DFT results

According to HSE06, a pair made of magnesium substituting for gallium and arsenic substituting for nitrogen in gallium mononitride (GaN) (charge 0, spin 1/2, about C3v symmetry, nucleus: Ga with 4 N at 1.91 to 1.96 Å, 3.7 Å from the atom with the most spin, mean of 6 alike) (remark: the isotropic part lacks core polarization) has a smallest-magnitude principal value of the ⁶⁹Ga hyperfine tensor of -7.32 MHz, a middle principal value of A(⁶⁹Ga) by magnitude of -7.90 MHz and a largest-magnitude principal value of the ⁶⁹Ga hyperfine tensor of -8.23 MHz.